| compound | symmetry | theory | remark | energy of mixing from In5BAs6 and Ga5BAs6 in the Pm structure [meV/atom] |
|---|---|---|---|---|
| In2Ga3BAs6 | Pm | DFT (PBEsol) | doubtful: the cell and its end members may not have kept one structure | 17.61 |